Calculated properties

crystal	functional	energy difference ΔE with respect to the starting configuration [eV]
Si: the Si(001) surface with 1 N and 3 O added, structure 814a1d	PBEsol	-0.36
m-HfO2 with 1 F and 2 H added and 1 O removed (q = +1, structure 465821)	PBEsol	-1.19